- tetragonal Ru2W [I41/amd, tetragonal], (001) slab, 5.9 Å slab: r2SCAN nearest-neighbor distance averaged over all atoms 2.656 Å, geometric slab thickness excluding atomic radii 3.827 Å, smallest interatomic separation 2.634 Å
- orthorhombic Br3KSr [Cmcm, orthorhombic]: SevenNet-l3i5 (machine-learned potential) bulk modulus K 15 GPa
- triclinic Cr2GeS4Se2V [P1, triclinic]: r2SCAN (remark: doubtful: it includes the strain energy of another functional's geometry) alloy formation enthalpy from the R3 parent compounds GeCr2VSe6 and GeCr2VS6 16.13 meV atom⁻¹
- β-NOTa, Lu on the Ta site, 25% Lu-doped: vdW-DF-cx (remark: doubtful) net spin magnetization integrated over the cell 0.391 Bohr magnetons, maximum spin magnetic moment on a single atom 0.112 Bohr magnetons
- tetragonal Co7Fe4Pt3 [P4mm, tetragonal]: AM05 electronic DOS in a window of about ±0.4 eV centered on the Fermi energy 0.965 states/eV per atom, spin polarization around the Fermi energy -52.79 %, maximum spin magnetic moment on a single atom 2.669 Bohr magnetons
- rhombohedral BiKSSe [R3m, rhombohedral]: r2SCAN+rVV10 E_form -0.96 eV atom⁻¹
- tetragonal CN3Nb2Ti2 [P4mm, tetragonal], O on the N site (site 3 of 3), 1-in-12 replacement: PBEsol electronic DOS in a window of about ±0.4 eV centered on the Fermi energy 0.445 states/eV per atom
- monoclinic Bi3SbY4 [P2/c, monoclinic], neutral vacant Y site (next to 4 Bi and 2 Sb), 32 atoms per supercell, pure elements as reference: PET-OMat-S (machine-learned potential) ΔEf 3.72 eV
- hexagonal NiPb3Y5 [P63/mcm, hexagonal], neutral Y-on-Pb antisite defect, 36 atoms per supercell, pure elements as reference: HSE06 (remark: doubtful: it includes the strain energy of another functional's geometry) ΔEf 2.70 eV
- CuHfP2 [P4/nmm], Zn substituting for Cu, 1 in 8: r2SCAN electronic DOS in a window of about ±0.4 eV centered on the Fermi energy 0.272 states/eV per atom
- tetragonal Al3Ru2Zn [P4/mmm, tetragonal]: r2SCAN E_form -0.59 eV atom⁻¹
- orthorhombic Co2Fe3NiPt4 [Pmm2, orthorhombic], Pd on the Pt site (next to 8 Fe, 1 Ni and 3 Pt), 1-in-16 replacement: r2SCAN electronic DOS in a window of about ±0.4 eV centered on the Fermi energy 0.683 states/eV per atom, spin polarization around the Fermi energy -56.07 %, net spin magnetization integrated over the cell 61.35 Bohr magnetons, maximum spin magnetic moment on a single atom 3.193 Bohr magnetons
- tetragonal Mg3Si2 [P43212, tetragonal]: r2SCAN cell volume per atom 18.7 A^3/atom
- rhombohedral BiHf2NaO6 [R3, rhombohedral], neutral Na-on-Hf antisite defect (site 2 of 2), 40 atoms per supercell: HSE06 mean outward relaxation of the nearest neighbours around the defect 0.207 Å, largest host-atom relaxation distance 0.668 Å
- monoclinic NbO4Sm: MVS net magnetic moment μ 0.83 Bohr magnetons per atom
- tetragonal Ge2MnNiY [I-4m2, tetragonal]: PBEsol bulk modulus K 108 GPa
- C15 Pt2Yb, Cu on the Pt site, 1-in-16 replacement: MACE-MPA-0 (machine-learned potential) substitution energy 0.48 eV
- orthorhombic BiCuF2S [Cmcm, orthorhombic], (100) slab, 7.7 Å slab: PBEsol electron affinity χ 3.66 eV
- monoclinic AuI6Tl [C2/m, monoclinic], (100) slab, 21.6 Å slab: r2SCAN computed electronic band gap 0.89 eV
- tetragonal Na3SbS4 [P-421c], (100) surface, 10.6 Å film: LDA (remark: doubtful: it includes the strain energy of another functional's geometry) E_surf 0.40 J m⁻²
- L12 CoPt3, Hf on the Pt site, 1-in-24 replacement: PBEsol (remark: doubtful) net spin magnetization integrated over the cell 20.05 Bohr magnetons
- tetragonal CrMo4Ta3 [P4/mmm, tetragonal], (110) slab, 6.7 Å slab: HSEsol workfunction 4.82 eV
- monoclinic Ag2Ba3Sn2 [C2/m, monoclinic], (010) slab, 4.9 Å slab: AM05 (remark: doubtful: it includes the strain energy of another functional's geometry) E_surf 0.71 J m⁻²
- trigonal HfN6Nb3V2 [P3m1, trigonal], Ti on the Hf site, 1-in-4 replacement: r2SCAN a-axis length 2.928 Å, cell parameter along the c axis 16.22 Å, ⟨dNN⟩ (dopant site, 6-fold coordination) 2.182 Å, volume change per atom -0.845 %
- tetragonal AlCu2InPt2Ti2 [P-4m2, tetragonal], neutral Ti-on-Al antisite defect, 32 atoms per supercell: r2SCAN mean outward relaxation of the nearest neighbours around the defect 0.004 Å, largest host-atom relaxation distance 0.131 Å
- Ba2Nb2O7 [C2/m], (110) surface, 12.4 Å film: MACE-MPA-0 (machine-learned potential) E_surf 0.46 J m⁻²
- BaIrRhB2 [I-4m2], (100) surface, 3.9 Å film: r2SCAN nearest-neighbor distance averaged over all atoms 2.232 Å, geometric slab thickness excluding atomic radii 2.463 Å, smallest interatomic separation 1.976 Å
- orthorhombic In3N2P [Cmc21, orthorhombic], Pb on the In site (site 3 of 3), 1-in-12 replacement: HSE06 substitution energy 1.80 eV
- Mg3La3PdIn2, (10-10) film, about 13 Å thick (on the ordered crystal's own axes), with Ga for the outermost In: PBEsol electronic DOS in a window of about ±0.2 eV centered on the Fermi energy 1.062 states/eV per atom
- monoclinic Ba2GePt6Sn [C2/m, monoclinic], neutral vacant Pt site (site 1 of 2), 30 atoms per supercell, pure elements as reference: r2SCAN ΔEf 0.73 eV
- RuB [P-6m2], N substituting for B, 5.56% N: r2SCAN electronic DOS in a window of about ±0.4 eV centered on the Fermi energy 0.293 states/eV per atom
- Si4C3Sn [R3m], (11-20) surface, 5.0 Å film: PBEsol workfunction 4.86 eV